DFT results

optB88-vdW//rev-vdW-DF2 gives the elementary step AlH(CH₃)Br* → Al(CH₃)Br* + H* on the Al-terminated (110) surface of γ-TiAl (remark: this method puts whole depositions too far uphill) a reaction energy for separately adsorbed reactants and products of -0.45 eV.

r2SCAN+rVV10 gives the reaction Ru(EtCp)2 → C14H17Ru* + H* (by C-H scission; Ru(EtCp)2 = bis(ethylcyclopentadienyl)ruthenium) at a full inhibitor layer of butanethiol (bound by BuSH → C4H9S* + ½ H2; 6.1 per nm²), less one molecule per cell, on clean cobalt (0001) surface (slab cell with a surface area of 1.47 nm²) (remark: not checked against measurements) an adsorbed-product state energy with respect to the isolated reactants of 0.83 eV.